## tetragonal tungstic oxide [#129]
r2SCANh results
net magnetic moment: 0.0 μB/atom

## ThRu2P2 [Pnma]
HSE06+D3 results
net magnetic moment: 0.0 μB/atom

## orthorhombic B4CrGd [#55]
r2SCAN results
remark: the magnetic order is undecided
net magnetic moment: 0.0 μB/atom

## orthorhombic CuSe3TiTl [#63]
HSE06 results
net magnetic moment: 0.0 μB/atom

## trigonal Ba8Nb4O24Ti3 [#156]
r2SCANh results
net magnetic moment: 0.0 μB/atom

## orthorhombic Ca2NbO6Tm [#44]
r2SCAN results
remark: 4f moments left out
net magnetic moment: 0.0 μB/atom

## orthorhombic Ca3Hf2O7 [#36]
r2SCAN results
net magnetic moment: 0.0 μB/atom

## tetragonal NbScSi [#129]
r2SCAN results
remark: the magnetic order is undecided
net magnetic moment: 0.2 μB/atom

## orthorhombic PZT 20/80 [#35]
r2SCAN results
net magnetic moment: 0.0 μB/atom

## Er3Ga5O12 garnet
HSE06+D3 results
remark: 4f moments left out
net magnetic moment: 0.0 μB/atom

## cubic AlCu2Y [#225]
r2SCAN results
net magnetic moment: 0.0 μB/atom

## cubic IrLaSi [#198]
r2SCAN results
net magnetic moment: 0.0 μB/atom

## rhombohedral CCl2Ho2 [#166]
rev-vdW-DF2 results
remark: 4f moments left out
net magnetic moment: 0.0 μB/atom

## ZnBe2Se3 [Imm2]
HSE06 results
net magnetic moment: 0.0 μB/atom

## Zn4CoO5 [P3m1]
r2SCAN+U results
net magnetic moment: 0.0 μB/atom

## scheelite-type BaWO4 [I41/a]
r2SCAN+U results
net magnetic moment: 0.0 μB/atom

## orthorhombic Cu2S4SnTl2 [#72]
HSE06 results
net magnetic moment: 0.0 μB/atom

## tetragonal HfN5Sc4 [#139]
r2SCAN results
net magnetic moment: 0.0 μB/atom

## tetragonal B2Co5Si [#140]
PBEsol results
remark: the magnetic order is undecided
net magnetic moment: 0.0 μB/atom

## rhombohedral silver(I) nitrate [#160]
r2SCANh results
net magnetic moment: 0.0 μB/atom

## orthorhombic CuO4Tm2 [#64]
r2SCAN+U results
remark: 4f moments left out
net magnetic moment: 0.0 μB/atom

## CaVP2O7 [P-1]
r2SCAN+U results
net magnetic moment: 0.0 μB/atom

## cubic MgTb [#227]
r2SCAN results
remark: 4f moments left out
net magnetic moment: 0.0 μB/atom

## cubic CdRh2S4 [#227]
r2SCAN results
net magnetic moment: 0.0 μB/atom